{"compound": "reaction N2O* → NO* + N* on Mo(110) with 1.1 toluene per nm² preadsorbed", "system": "surface cell area 1.75 nm²", "method": "optB88-vdW//rev-vdW-DF2", "remark": "the same calculation in rev-vdW-DF2 missed its lab check on clean surfaces' barriers; the top lies below the separated reactants or products", "activation energy of the reverse reaction from the separately adsorbed products [eV]": 2.65, "transition-state energy relative to the gas-phase reactant [eV]": -2.45}